DFT results

Within rev-vdW-DF2, P* on Ru(0001) (remark: this method missed its lab check) is found to have a formation energy referenced to gas-phase PH3 and H2 of -2.26 eV.

Within HISS, fluorine substituting for oxygen in amorphous indium gallium oxide with In:Ga = 1:2 (at an O site originally bonded to Ga at 1.89 Å, Ga at 2.10 Å, In at 2.21 Å, In at 2.24 Å, Fermi level at the conduction band minimum, against ½F2 and ½O2) (remark: a learned potential made the glass; not checked against measurements; one site in one model; includes a lasting rearrangement of the glass) is found to have an E_f (q = -1) of 0.04 eV.

Within DFT-HSE06, interstitial molecular O2 in low-density amorphous InGaZnO4 (ρ = 5.53 g/cm³) (at a site beside a void where it rests at charge 0 as a triplet O2 molecule, with O bonded to no metal, and O bonded to no metal, Fermi level at the conduction band minimum, against O2 gas) (remark: a learned potential made the glass; not checked against measurements, and a related check on crystals missed; without dispersion; one site in one model; includes a lasting rearrangement of the glass) is found to have an E_f (q = -1) of 0.02 eV and an E_f (q = -2) of 0.01 eV.

TiCl on the Si-terminated (021) facet of TiSi2 in the C49 structure (axis convention a < c < b) was studied in RPBE//rev-vdW-DF2 (remark: the same calculation in rev-vdW-DF2 missed its lab check), where its formation energy w.r.t. Ti(s) + HCl(g) + H2(g) equals -2.41 eV.

HCO on the Si-terminated (111) surface of CoSi2 was studied in RPBE//rev-vdW-DF2 (remark: the same calculation in rev-vdW-DF2 missed its lab check), where its formation energy (gas-phase references: CH4, H2O, H2) equals 2.00 eV.

Sc(CH3C(O)CHC(CH2)O)(acac) adsorbed on Al/Sc-terminated Al3Sc(111) (acac: acetylacetonate) was studied in optB88-vdW//rev-vdW-DF2 (remark: the same calculation in rev-vdW-DF2 missed its lab check), where its formation energy referenced to solid Sc and gas-phase CH4, H2O and H2 equals 3.98 eV.

c-CH2CH2CH2CH2CH2CH/W(110) was studied in RPBE//rev-vdW-DF2 (remark: the same calculation in rev-vdW-DF2 missed its lab check), where its formation energy referenced to gas-phase CH4 and H2 equals 5.49 eV.

Within optB88-vdW//rev-vdW-DF2, CH adsorbed on Mo(110) precovered with 10.7 O per nm² (1.12 nm² cell) (remark: the same calculation in rev-vdW-DF2 missed its lab check on clean surfaces; the layer has a lower arrangement that the search missed) is found to have a formation energy referenced to gas-phase CH4 and H2 of 0.69 eV and a ΔΔE_ads vs. clean surface (positive = weaker binding) of 0.48 eV.

adsorbed CH2CH on Pt(111) was studied in rev-vdW-DF2 (remark: this method missed its lab check), where its formation energy referenced to gas-phase CH4 and H2 equals 1.37 eV.

Within RPBE//rev-vdW-DF2, cyclo[CCHCHCHCH] adsorbed on Rh(111) (remark: the same calculation in rev-vdW-DF2 missed its lab check) is found to have a formation energy referenced to gas-phase CH4 and H2 of 6.66 eV.

Within rev-vdW-DF2, CH2CH(CH)O adsorbed on Ir(211) (remark: this method missed its lab check) is found to have a formation energy (gas-phase references: CH4, H2O, H2) of 2.40 eV.

Within RPBE//rev-vdW-DF2, BHCl adsorbed on Co(0001) (remark: the same calculation in rev-vdW-DF2 missed its lab check) is found to have a formation energy (gas-phase references: BH3, HCl, H2) of -1.79 eV.

Within r2SCAN+rVV10//rev-vdW-DF2, adsorbed Mo(HCl)NCl on β-phase Mo2N(001) with a mixed Mo–N termination (remark: the same calculation in rev-vdW-DF2 missed its lab check) is found to have a formation energy referenced to solid Mo and gas-phase HCl, NH3 and H2 of -1.67 eV.

Within rev-vdW-DF2, Al(CH3)2Cl2 on the Al-terminated (110) surface of Al3Ti (remark: this method missed its lab check) is found to have a formation energy referenced to solid Al and gas-phase CH4, HCl and H2 of -2.46 eV.

Al/Co-terminated CoAl(110) with adsorbed OH was studied in rev-vdW-DF2 (remark: this method missed its lab check), where its formation energy referenced to gas-phase H2O and H2 equals -0.86 eV.

Within HISS, interstitial F in amorphous In-Ga-Zn oxide (In:Ga:Zn = 2:2:1) (at a site where it rests at charge -1 as a fluoride ion, with F bonded to Zn at 2.01 Å, In at 2.24 Å, In at 2.27 Å, Fermi level at the conduction band minimum, against ½F2) (remark: a learned potential made the glass; not checked against measurements; one site in one model) is found to have an E_f (q = -1) of -4.56 eV.

chlorine substituting for oxygen in amorphous indium zinc oxide with In:Zn = 1:2 (mean over sites, Fermi level at the conduction band minimum, against ½Cl2 and ½O2) was studied in DFT-r2SCAN (remark: a learned potential made the glass; not checked against measurements; some of its traps are shallow in r2SCAN, and may ionise in a larger cell), where its E_f (q = -1) equals 2.91 eV.

Mo(cyclo[CCHCHCHCHCH])(C6H6) adsorbed on Si-terminated Mo3Si(110) was studied in RPBE//rev-vdW-DF2 (remark: the same calculation in rev-vdW-DF2 missed its lab check), where its formation energy w.r.t. Mo(s) + CH4(g) + H2(g) equals 15.17 eV.

fluorine substituting for oxygen in amorphous indium zinc oxide with In:Zn = 5:1 (at an O site originally bonded to Zn at 1.97 Å, Zn at 2.01 Å, In at 2.16 Å, In at 2.18 Å, Fermi level at the conduction band minimum, against ½F2 and ½O2) was studied in DFT-r2SCAN (remark: a learned potential made the glass; not checked against measurements; one site in one model; in a larger cell the conduction band may take its electrons), where its E_f (q = -1) equals 1.33 eV.

P adatom on Al-terminated RuAl(100) was studied in RPBE//rev-vdW-DF2 (remark: the same calculation in rev-vdW-DF2 missed its lab check), where its formation energy referenced to gas-phase PH3 and H2 equals -1.11 eV.

Within optB88-vdW//rev-vdW-DF2, CH adsorbed on Si-terminated tetragonal MoSi2(112) precovered with 7.3 Si per nm² (1.24 nm² cell) (remark: the same calculation in rev-vdW-DF2 missed its lab check on clean surfaces; the search may have missed a lower arrangement of the layer) is found to have a formation energy referenced to gas-phase CH4 and H2 of 1.08 eV.

an H interstitial near the interface of pseudomorphic Al0.25Ga0.75N with GaN(0001) (5.3 Å into the GaN from interface 1, the Ga face, (0001), of GaN against Al0.25Ga0.75N, bonded to 1 N at charge +1, bonded to 3 Ga at charge -1, Fermi level at the VBM of GaN, against H2 molecules) was studied in HISS (remark: one site in one model; not checked against measurements), where its E_f (q = +1) equals -1.16 eV, its E_f (q = 0) equals 3.13 eV and its E_f (q = -1) equals 5.55 eV.

an O vacancy near the interface between amorphous HfO2 and monolayer WS2, HfO2 on top (3.2 Å into the amorphous HfO2 from interface 1, at a site bonded to 3 Hf, Fermi level at the VBM of monolayer WS2, against O2 molecules) was studied in HSE06+D3(BJ) (remark: one site in one model; a lower structure may be missing; not checked against measurements), where its E_f (q = +2) equals 2.08 eV.

a defect of charge +2 consisting of holes self-trapped as a peroxide in an amorphous oxide of indium, gallium and zinc in the atomic ratio 1:3:2 (on atoms within a few Å of an O site at the top of the valence band, originally bonded to Ga at 1.82 Å, Zn at 1.91 Å, Zn at 2.07 Å, Fermi level at the conduction band minimum, against the perfect film) was studied in DD-PBE0 (remark: a learned potential made the glass; not checked against measurements, and a related check on crystals missed; one site in one model), where its E_f (q = +2) equals 5.20 eV.